Simulation summary

With r²SCAN shifted to the HSE06 gap + SOC, we obtain for BiOAt [P4/nmm, #129] a n(E ⊥ c) at 589 nm of 3.50 and a c-axis refractive index at 589 nm of 3.47.
Calculations on Fe3Pb8F24 [P-1, #2] with r²SCAN+U shifted to the HSE06 gap yield a principal refractive index at 589 nm (axis inclined 49° to c) of 1.83, a refractive index for 589 nm light polarised at an angle of 47° to the b-axis of 1.86 and a refractive index at 589 nm in a direction 43° from the a axis of 1.86.
Calculations on Y6CrGe2S14 [P1] with r²SCAN shifted to the HSE06 gap yield a refractive index at 589 nm in a direction 38° from the a axis of 2.67, a refractive index for 589 nm light polarised at an angle of 11° to the b-axis of 2.71 and a refractive index at 589 nm in a direction 52° from the a axis of 2.83.
With r²SCAN+U shifted to the HSE06 gap, we obtain for USrCsBr6 [P-31c, #163] a n(E ⊥ c) at 589 nm of 1.71 and a c-axis refractive index at 589 nm of 1.69.
Calculations on Bi2CaS2F4 [I4/mmm, #139] with r²SCAN shifted to the HSE06 gap + SOC yield a n(E ⊥ c) at 589 nm of 4.48 and a c-axis refractive index at 589 nm of 2.68.
With r²SCAN shifted to the HSE06 gap, we obtain for MgCu2F8 [P2_1/c, #14] a n (E ∥ b, λ = 589 nm) of 1.42, a refractive index at 589 nm in a direction 50° from the a axis of 1.80 and a principal refractive index at 589 nm (axis inclined 31° to c) of 1.83.
With r²SCAN shifted to the HSE06 gap, we obtain for NaRaSc(BO3)2 [R-3] a n(E ⊥ c) at 589 nm of 1.77 and a c-axis refractive index at 589 nm of 1.71.
With r²SCAN shifted to the HSE06 gap, we obtain for SnBa3O5 [I4/mcm, #140] a n(E ⊥ c) at 589 nm of 1.96 and a c-axis refractive index at 589 nm of 1.97.
Calculations on In2Mg2NaCl7 [C2/m, #12] with r²SCAN+rVV10 shifted to the HSE06 gap yield a principal refractive index at 589 nm (axis inclined 33° to c) of 1.93, a n (E ∥ b, λ = 589 nm) of 1.93 and a refractive index at 589 nm in a direction 22° from the a axis of 1.95.
With r²SCAN+rVV10 shifted to the HSE06 gap, we obtain for Na2CsI3 [Immm, #71] a n_a(589 nm) of 1.80, a n (E ∥ b, λ = 589 nm) of 1.81 and a c-axis refractive index at 589 nm of 1.81.
Calculations on C2H7N4SBr [P-1, #2] with r²SCAN+rVV10 shifted to the HSE06 gap yield a refractive index at 589 nm in a direction 45° from the a axis of 1.64, a refractive index for 589 nm light polarised at an angle of 30° to the b-axis of 1.92 and a principal refractive index at 589 nm (axis inclined 33° to c) of 2.01.
Calculations on C10H14BrN3O2 [Cc, #9] with r²SCAN+rVV10 shifted to the HSE06 gap yield a principal refractive index at 589 nm (axis inclined 38° to c) of 1.57, a n (E ∥ b, λ = 589 nm) of 1.88 and a refractive index at 589 nm in a direction 19° from the a axis of 2.13.
With r²SCAN+U shifted to the HSE06 gap, we obtain for Mn2O4B [P2_1/c, #14] a n_a(589 nm) of 1.98, a n (E ∥ b, λ = 589 nm) of 2.14 and a n(589 nm, E ⊥ ab) of 2.55.
Calculations on TiS2 [P63mc] with r²SCAN+rVV10 shifted to the HSE06 gap yield a n(E ⊥ c) at 589 nm of 4.47 and a c-axis refractive index at 589 nm of 3.53. Measurements on TiS2 (P-3m1) find a refractive index of 3.79 (at 589 nm, only one index listed).
Calculations on InAgCl4 [P-42c, #112] with r²SCAN+rVV10 shifted to the HSE06 gap yield a n(E ⊥ c) at 589 nm of 1.80 and a c-axis refractive index at 589 nm of 1.82.
With r²SCAN shifted to the HSE06 gap, we obtain for Y3CmS6 [P2_1/m, #11] a refractive index at 589 nm in a direction 4° from the a axis of 2.67, a n (E ∥ b, λ = 589 nm) of 2.70 and a refractive index (589 nm, nearly ⊥ ab plane) of 2.70.
Calculations on Ba5GeSb2 [Pnma, #62] with r²SCAN+rVV10 shifted to the HSE06 gap yield a n_a(589 nm) of 3.72, a n (E ∥ b, λ = 589 nm) of 3.18 and a c-axis refractive index at 589 nm of 3.27.
With r²SCAN+rVV10 shifted to the HSE06 gap, we obtain for Bi2SeCl2 [C2/m] a n_a(589 nm) of 3.15, a n(589 nm, E ⊥ ab) of 3.46 and a n (E ∥ b, λ = 589 nm) of 3.72.
With r²SCAN shifted to the HSE06 gap, we obtain for Ba2PbTeO6 [C2/m] a n (E ∥ b, λ = 589 nm) of 2.16, a refractive index at 589 nm in a direction 14° from the a axis of 2.16 and a principal refractive index at 589 nm (axis inclined 21° to c) of 2.20.
Calculations on Nb2HgRa3O9 [P-3m1, #164] with r²SCAN shifted to the HSE06 gap yield a n(E ⊥ c) at 589 nm of 2.23 and a c-axis refractive index at 589 nm of 2.21.
With r²SCAN shifted to the HSE06 gap + SOC, we obtain for C12H14Cl4N4O2Pt [P-1, #2] a refractive index for 589 nm light polarised at an angle of 28° to the b-axis of 1.77, a refractive index at 589 nm in a direction 28° from the a axis of 2.00 and a principal refractive index at 589 nm (axis inclined 9° to c) of 2.15.
With r²SCAN shifted to the HSE06 gap, we obtain for Cu2AgCaF8 [I-4, #82] a n(E ⊥ c) at 589 nm of 2.10 and a c-axis refractive index at 589 nm of 1.71.
Calculations on Ca3Si2As4 [C2/c, #15] with r²SCAN shifted to the HSE06 gap yield a refractive index at 589 nm in a direction 17° from the a axis of 3.54, a principal refractive index at 589 nm (axis inclined 15° to c) of 3.67 and a n (E ∥ b, λ = 589 nm) of 3.84.
Calculations on C16H14N2O4Zn [P-1] with r²SCAN+rVV10 shifted to the HSE06 gap yield a refractive index for 589 nm light polarised at an angle of 10° to the b-axis of 1.61, a refractive index at 589 nm in a direction 19° from the a axis of 1.68 and a principal refractive index at 589 nm (axis inclined 31° to c) of 1.83.